Simulation summary

crystal	space group	method	Sommerfeld coefficient γ, with spin-orbit coupling [mJ/(mol K²)]
rhombohedral Y2InTe4	#166	PBEsol with the coupling to phonons, with spin-orbit coupling	21.28